{"formula": "Ta5N6", "sg": "P63/mcm", "case": "dilute Dy solute", "xc": "DFT (r2SCAN)", "dissolution energy of dysprosium [eV]": -3.14, "solution energy of Dy at the solubility limit [eV]": 0.48, "volume change per Dy solute atom [Å³]": 6.4}
{"formula": "orthorhombic vanadium boride (V₂B₃)", "sg": "Cmcm", "case": "Dy in dilute solid solution", "xc": "DFT (r2SCAN)", "dissolution energy of dysprosium [eV]": 1.31, "solution energy of Dy at the solubility limit [eV]": 3.11, "volume change per Dy solute atom [Å³]": 11.6}
{"formula": "monoclinic zirconium nitride (Zr₆N₅)", "sg": "C2/m", "case": "Dy in dilute solid solution", "xc": "DFT (r2SCAN)", "dissolution energy of dysprosium [eV]": -0.19, "solution energy of Dy at the solubility limit [eV]": 0.24, "volume change per Dy solute atom [Å³]": 4.0}